Ti-substituted β-Ga<sub>2</sub>O<sub>3</sub> (C2/m, Ti on Ga sites, Ti/(Ti+Ga) = 8.33 at.%, 3.2×10²¹ cm⁻³), ordered array of neutral impurities, 6 nearest-neighbor O, pure host's r2SCAN lattice, spin-orbit coupling neglected
functional: r2SCAN
remark: the same calculation in HSE06 missed its lab check; dopant states pin the Fermi level, so the carrier count is an estimate
rise of the absorption edge (undoped host with as many electrons in rigid bands): 0.277 eV
optical effective mass (undoped host with as many electrons in rigid bands): 0.298 m_e
unscreened plasma energy (undoped host with as many electrons in rigid bands): 0.663 eV

In-doped Ge (Fd-3m, 3.12 at.% substitutional In, 1.4×10²¹ cm⁻³), periodically doped with neutral impurities, r2SCAN cell parameters from before doping, excluding SOC, CB edge read at the L point
functional: HSE06 on r2SCAN geometries
remark: this method missed its lab check
rise of the absorption edge (undoped host with as many holes in jellium): 0.869 eV
optical effective mass (undoped host with as many holes in jellium): 0.317 m_e
unscreened plasma energy (undoped host with as many holes in jellium): 2.44 eV

InAs (F-43m) with Mg on 6.25% of the In sites (1.1×10²¹ cm⁻³), periodic array of neutral dopants, at the undoped r2SCAN+rVV10 lattice, no spin-orbit coupling
functional: HSE06 on r2SCAN geometries
remark: this method missed its lab check
rise of the absorption edge (undoped host with as many holes in rigid bands): 0.592 eV
optical effective mass (undoped host with as many holes in rigid bands): 0.477 m_e
unscreened plasma energy (undoped host with as many holes in rigid bands): 1.79 eV

heavily zinc-doped InAs (F-43m, 1.1×10²¹ dopant atoms/cm³ on 6.25% of the indium sites), periodically arranged neutral impurities, cell dimensions from r2SCAN+rVV10 for the undoped crystal, no spin-orbit interaction
functional: HSE06 on r2SCAN geometries
remark: this method missed its lab check
rise of the absorption edge: 0.574 eV
optical effective mass of the holes: 0.477 m_e
unscreened plasma energy: 1.79 eV

InGaZnO<sub>4</sub>:Nb (R3m, 25% substitution on the Zn site, [Nb] = 3.1×10²¹ cm⁻³), non-SOC calculation, crystal with distinct Ga and Zn layers, ordered array of charge-neutral dopants, undoped lattice constants from r2SCAN
functional: TASK on r2SCAN geometries
remark: the same calculation in HSE06 missed its lab check
rise of the absorption edge (undoped host with as many electrons in rigid bands): 1.906 eV
optical effective mass (undoped host with as many electrons in rigid bands): 0.655 m_e
unscreened plasma energy (undoped host with as many electrons in rigid bands): 2.54 eV

InP (space group F-43m) doped with 6.1×10²⁰ cm⁻³ Mg occupying 3.12% of the In sublattice, periodically arranged neutral impurities, cell dimensions from r2SCAN+rVV10 for the undoped crystal, no spin-orbit interaction
functional: LAK on r2SCAN geometries
remark: the same calculation in HSE06 missed its lab check
rise of the absorption edge (undoped host with as many holes in rigid bands): 0.315 eV
optical effective mass (undoped host with as many holes in rigid bands): 0.551 m_e
unscreened plasma energy (undoped host with as many holes in rigid bands): 1.24 eV

InAs (space group F-43m) doped with 6.6×10²⁰ cm⁻³ Cd occupying 3.7% of the In sublattice, periodically arranged neutral impurities, cell dimensions from r2SCAN+rVV10 for the undoped crystal, no spin-orbit interaction
functional: HSE06 on r2SCAN geometries
remark: this method missed its lab check
rise of the absorption edge (undoped host with as many holes in rigid bands): 0.414 eV
optical effective mass (undoped host with as many holes in rigid bands): 0.457 m_e
unscreened plasma energy (undoped host with as many holes in rigid bands): 1.41 eV

InGaZnO<sub>4</sub>:Zr (R3m, 25% substitution on the Ga site, [Zr] = 3.1×10²¹ cm⁻³), non-SOC calculation, crystal with distinct Ga and Zn layers, ordered array of charge-neutral dopants, undoped lattice constants from r2SCAN
functional: LAK on r2SCAN geometries
remark: the same calculation in HSE06 missed its lab check
rise of the absorption edge (undoped host with as many electrons in rigid bands): 1.960 eV
optical effective mass (undoped host with as many electrons in rigid bands): 0.646 m_e
unscreened plasma energy (undoped host with as many electrons in rigid bands): 2.56 eV

ZnO (P63mc) with La on 2.78% of the Zn sites (1.2×10²¹ cm⁻³), periodic array of neutral dopants, at the undoped r2SCAN lattice, no spin-orbit coupling
functional: TASK on r2SCAN geometries
remark: the same calculation in HSE06 missed its lab check
rise of the absorption edge (undoped host with as many electrons in rigid bands): 1.281 eV
optical effective mass (undoped host with as many electrons in rigid bands): 0.460 m_e
unscreened plasma energy (undoped host with as many electrons in rigid bands): 1.88 eV

β-Ga2O3 (C2/m) with Ce on 2.5% of the Ga sites (9.5×10²⁰ cm⁻³), periodic array of neutral dopants, site beside 6 O, at the undoped r2SCAN lattice, no spin-orbit coupling
functional: r2SCAN
remark: the same calculation in HSE06 missed its lab check; dopant states pin the Fermi level, so the carrier count is an estimate
rise of the absorption edge (undoped host with as many electrons in rigid bands): 0.536 eV
optical effective mass (undoped host with as many electrons in rigid bands): 0.339 m_e
unscreened plasma energy (undoped host with as many electrons in rigid bands): 1.08 eV

GaN (P63mc) with Te on 2.78% of the N sites (1.2×10²¹ cm⁻³), periodic array of neutral dopants, at the undoped r2SCAN lattice, no spin-orbit coupling
functional: TASK on r2SCAN geometries
remark: the same calculation in HSE06 missed its lab check
rise of the absorption edge (undoped host with as many electrons in rigid bands): 1.516 eV
optical effective mass (undoped host with as many electrons in rigid bands): 0.445 m_e
unscreened plasma energy (undoped host with as many electrons in rigid bands): 1.95 eV

B-doped Ge (Fd-3m, 3.12 at.% substitutional B, 1.4×10²¹ cm⁻³), periodically doped with neutral impurities, r2SCAN cell parameters from before doping, excluding SOC, CB edge read at the L point
functional: r2SCAN
remark: the same calculation in HSE06 missed its lab check
rise of the absorption edge (undoped host with as many holes in rigid bands): 0.923 eV
optical effective mass (undoped host with as many holes in rigid bands): 0.316 m_e
unscreened plasma energy (undoped host with as many holes in rigid bands): 2.44 eV

InAs (space group F-43m) doped with 5.6×10²⁰ cm⁻³ Se occupying 3.12% of the As sublattice, periodically arranged neutral impurities, cell dimensions from r2SCAN+rVV10 for the undoped crystal, no spin-orbit interaction
functional: TASK on r2SCAN geometries
remark: the same calculation in HSE06 missed its lab check
rise of the absorption edge (undoped host with as many electrons in rigid bands): 1.381 eV
optical effective mass (undoped host with as many electrons in rigid bands): 0.263 m_e
unscreened plasma energy (undoped host with as many electrons in rigid bands): 1.71 eV

2H-phase MoTe<sub>2</sub> (P63/mmc) with 3.12% Nb-for-Mo substitution (dopant concentration 4.1×10²⁰ cm⁻³), bulk layered material, ordered neutral dopants, lattice constants fixed at pristine r2SCAN+rVV10 values, SOC neglected
functional: TASK on r2SCAN+rVV10 geometries
remark: the same calculation in HSE06 missed its lab check
rise of the absorption edge (undoped host with as many holes in rigid bands): 0.083 eV
optical effective mass (undoped host with as many holes in rigid bands): 1.10 m_e
unscreened plasma energy (undoped host with as many holes in rigid bands): 0.712 eV

heavily tellurium-doped InAs (F-43m, 1.1×10²¹ dopant atoms/cm³ on 6.25% of the arsenic sites), periodically arranged neutral impurities, cell dimensions from r2SCAN+rVV10 for the undoped crystal, no spin-orbit interaction
functional: LAK on r2SCAN geometries
remark: the same calculation in HSE06 missed its lab check
rise of the absorption edge (undoped host with as many electrons in rigid bands): 1.425 eV
optical effective mass (undoped host with as many electrons in rigid bands): 0.270 m_e
unscreened plasma energy (undoped host with as many electrons in rigid bands): 2.38 eV

B-doped Ge (Fd-3m, 8.1×10²⁰ cm⁻³, 1.85 at.% substitutional B), periodically doped with neutral impurities, r2SCAN cell parameters from before doping, excluding SOC, CB edge read at the L point
functional: HSE06 on r2SCAN geometries
remark: this method missed its lab check
rise of the absorption edge (undoped host with as many holes in jellium): 0.656 eV
optical effective mass (undoped host with as many holes in jellium): 0.293 m_e
unscreened plasma energy (undoped host with as many holes in jellium): 1.95 eV

cubic In<sub>2</sub>O<sub>3</sub> (Ia-3) doped with 1.9×10²¹ cm⁻³ Hf (6.25% of the In sites), dopants: neutral and periodic, site neighbors: 6 O, lattice: undoped r2SCAN, site symmetry: 2, SOC: off
functional: TASK on r2SCAN geometries
remark: the same calculation in HSE06 missed its lab check; another form is close in energy, and other methods may prefer it
rise of the absorption edge (undoped host with as many electrons in rigid bands): 1.623 eV
optical effective mass (undoped host with as many electrons in rigid bands): 0.461 m_e
unscreened plasma energy (undoped host with as many electrons in rigid bands): 2.39 eV

InGaZnO4 (R3m) with Hf on 25% of the Zn sites (3.1×10²¹ cm⁻³), crystal with Ga and Zn in separate layers, periodic array of neutral dopants, at the undoped r2SCAN lattice, no spin-orbit coupling
functional: r2SCAN
remark: the same calculation in HSE06 missed its lab check
rise of the absorption edge (undoped host with as many electrons in rigid bands): 2.686 eV
optical effective mass (undoped host with as many electrons in rigid bands): 0.797 m_e
unscreened plasma energy (undoped host with as many electrons in rigid bands): 3.26 eV

InP (F-43m) with Si on 6.25% of the P sites (1.2×10²¹ cm⁻³), periodic array of neutral dopants, at the undoped r2SCAN+rVV10 lattice, no spin-orbit coupling
functional: TASK on r2SCAN geometries
remark: the same calculation in HSE06 missed its lab check
rise of the absorption edge: 0.368 eV

Te-doped Ge (Fd-3m, 6.8×10²⁰ cm⁻³, 1.56 at.% substitutional Te), periodically doped with neutral impurities, r2SCAN cell parameters from before doping, excluding SOC, CB edge read at the L point
functional: r2SCAN
remark: the same calculation in HSE06 missed its lab check; the sampled k-points may miss some valleys
rise of the absorption edge (undoped host with as many electrons in jellium): 0.624 eV
optical effective mass (undoped host with as many electrons in jellium): 0.201 m_e
unscreened plasma energy (undoped host with as many electrons in jellium): 3.06 eV

GaAs (space group F-43m) doped with 6.9×10²⁰ cm⁻³ Sn occupying 3.12% of the Ga sublattice, periodic charge-neutral doping, pristine r2SCAN lattice constants, SOC not included
functional: TASK on r2SCAN geometries
remark: the same calculation in HSE06 missed its lab check
rise of the absorption edge (undoped host with as many electrons in rigid bands): 0.728 eV
optical effective mass (undoped host with as many electrons in rigid bands): 0.209 m_e
unscreened plasma energy (undoped host with as many electrons in rigid bands): 2.13 eV

GaAs (space group F-43m) doped with 6.9×10²⁰ cm⁻³ Ge occupying 3.12% of the Ga sublattice, periodic charge-neutral doping, pristine r2SCAN lattice constants, SOC not included
functional: r2SCAN
remark: the same calculation in HSE06 missed its lab check; the sampled k-points may miss some valleys
rise of the absorption edge (undoped host with as many electrons in jellium): 0.791 eV
optical effective mass (undoped host with as many electrons in jellium): 0.198 m_e
unscreened plasma energy (undoped host with as many electrons in jellium): 2.19 eV

InAs (F-43m) with Be on 3.7% of the In sites (6.6×10²⁰ cm⁻³), periodic array of neutral dopants, at the undoped r2SCAN+rVV10 lattice, no spin-orbit coupling
functional: LAK on r2SCAN geometries
remark: the same calculation in HSE06 missed its lab check
rise of the absorption edge: 0.396 eV
optical effective mass of the holes: 0.507 m_e
unscreened plasma energy: 1.34 eV

GaAs (space group F-43m) doped with 8.1×10²⁰ cm⁻³ Sn occupying 3.7% of the Ga sublattice, periodic charge-neutral doping, pristine r2SCAN lattice constants, SOC not included
functional: HSE06 on r2SCAN geometries
remark: this method missed its lab check; the sampled k-points may miss some valleys
rise of the absorption edge (undoped host with as many electrons in jellium): 0.783 eV
optical effective mass (undoped host with as many electrons in jellium): 0.202 m_e
unscreened plasma energy (undoped host with as many electrons in jellium): 2.36 eV

Ge (Fd-3m) with B on 1.56% of the Ge sites (6.8×10²⁰ cm⁻³), periodic array of neutral dopants, at the undoped r2SCAN lattice, no spin-orbit coupling, conduction band edge taken at L
functional: LAK on r2SCAN geometries
remark: the same calculation in HSE06 missed its lab check
rise of the absorption edge: 0.550 eV
optical effective mass of the holes: 0.300 m_e
unscreened plasma energy: 1.77 eV

InAs (space group F-43m) doped with 2.8×10²⁰ cm⁻³ Sn occupying 1.56% of the In sublattice, periodically arranged neutral impurities, cell dimensions from r2SCAN+rVV10 for the undoped crystal, no spin-orbit interaction
functional: LAK on r2SCAN geometries
remark: the same calculation in HSE06 missed its lab check; the sampled k-points may miss some valleys
rise of the absorption edge (undoped host with as many electrons in jellium): 1.149 eV
optical effective mass (undoped host with as many electrons in jellium): 0.242 m_e
unscreened plasma energy (undoped host with as many electrons in jellium): 1.26 eV

Zr-doped InGaZnO<sub>4</sub> (R3m, 6.25% of Ga sites, 7.7×10²⁰ cm⁻³), non-SOC calculation, crystal with distinct Ga and Zn layers, ordered array of charge-neutral dopants, undoped lattice constants from r2SCAN
functional: TASK on r2SCAN geometries
remark: the same calculation in HSE06 missed its lab check
rise of the absorption edge (undoped host with as many electrons in rigid bands): 0.922 eV
optical effective mass (undoped host with as many electrons in rigid bands): 0.402 m_e
unscreened plasma energy (undoped host with as many electrons in rigid bands): 1.62 eV

In-doped Ge (Fd-3m, 2.0×10²⁰ cm⁻³, 0.463 at.% substitutional In), periodically doped with neutral impurities, r2SCAN cell parameters from before doping, excluding SOC, CB edge read at the L point
functional: LAK on r2SCAN geometries
remark: the same calculation in HSE06 missed its lab check
rise of the absorption edge (undoped host with as many holes in rigid bands): 0.282 eV
optical effective mass (undoped host with as many holes in rigid bands): 0.268 m_e
unscreened plasma energy (undoped host with as many holes in rigid bands): 1.02 eV

In2O3 (Ia-3) with Zr on 6.25% of the In sites (1.9×10²¹ cm⁻³), periodic array of neutral dopants, site beside 6 O, at the undoped r2SCAN lattice, site symmetry 2, no spin-orbit coupling
functional: r2SCAN
remark: the same calculation in HSE06 missed its lab check; another form is close in energy, and other methods may prefer it
rise of the absorption edge (undoped host with as many electrons in rigid bands): 1.716 eV
optical effective mass (undoped host with as many electrons in rigid bands): 0.463 m_e
unscreened plasma energy (undoped host with as many electrons in rigid bands): 2.38 eV

ZnO (space group P6_3mc) doped with 5.9×10²⁰ cm⁻³ of In replacing 1.39% of the Zn atoms, periodic charge-neutral doping, pristine r2SCAN lattice constants, SOC not included
functional: LAK on r2SCAN geometries
remark: the same calculation in HSE06 missed its lab check
rise of the absorption edge (undoped host with as many electrons in rigid bands): 0.923 eV
optical effective mass (undoped host with as many electrons in rigid bands): 0.398 m_e
unscreened plasma energy (undoped host with as many electrons in rigid bands): 1.43 eV

InAs (space group F-43m) doped with 6.6×10²⁰ cm⁻³ C occupying 3.7% of the As sublattice, periodically arranged neutral impurities, cell dimensions from r2SCAN+rVV10 for the undoped crystal, no spin-orbit interaction
functional: TASK on r2SCAN geometries
remark: the same calculation in HSE06 missed its lab check
rise of the absorption edge (undoped host with as many holes in rigid bands): 0.403 eV
optical effective mass (undoped host with as many holes in rigid bands): 0.464 m_e
unscreened plasma energy (undoped host with as many holes in rigid bands): 1.40 eV

InP (space group F-43m) doped with 7.3×10²⁰ cm⁻³ C occupying 3.7% of the P sublattice, periodically arranged neutral impurities, cell dimensions from r2SCAN+rVV10 for the undoped crystal, no spin-orbit interaction
functional: TASK on r2SCAN geometries
remark: the same calculation in HSE06 missed its lab check
rise of the absorption edge (undoped host with as many holes in rigid bands): 0.368 eV
optical effective mass (undoped host with as many holes in rigid bands): 0.500 m_e
unscreened plasma energy (undoped host with as many holes in rigid bands): 1.42 eV